Calculated properties

HSE06 + spin-orbit coupling gives electrons as charge carriers in Ag2SiSe3 in Cc a highest power factor over relaxation time (with a coefficient of at least 100 microvolt per K, 900 K) of 9.4 ×10¹⁰ W/(m K² s). r²SCAN+rVV10 gives RhSF in P3m1 a highest phonon frequency of 480 cm-1, a mean phonon frequency of 274 cm-1, a Debye temperature of the mean phonon frequency of 525 K, a widest phonon gap of 15 cm-1, a zero point energy of 50.9 meV/atom and an isochoric specific heat at 298 K of 0.414 J/(g K).